First-principles data

In2AgCa3 (#123), (110) facet, film thickness 10.5 Å by DFT (PBEsol) → surface energy 0.7 J/m2
Ga3Ag3Mg (#148), (0001) facet, film thickness 10.4 Å by DFT (r2SCAN) → surface energy 1.0 J/m2